DFT results

Q: What does r2SCAN give for Co2IrNi3Ga2 (No. 115) (-0.75% biaxial strain in the (001) plane)?
A: The strain normal to the (001) plane is 1.022 %.

Task: estimate the r2SCAN result for UWB4 (Cmmm).
Answer: density of states within about 0.4 eV of the Fermi level 0.476 states/eV per atom and spin polarisation near the Fermi level 27.62 %

Task: estimate the PET-OMAD-S (machine-learned potential) result for PbMgSnS3 (No. 156).
Answer: volume 22.2 Å³ per atom

Task: estimate the LAK result for La3IrNi2Pb3 (P-62m) (-2.25% biaxial strain in the (0001) plane, other dimensions held).
Answer: density of states within about 0.2 eV of the Fermi level 0.419 states/eV per atom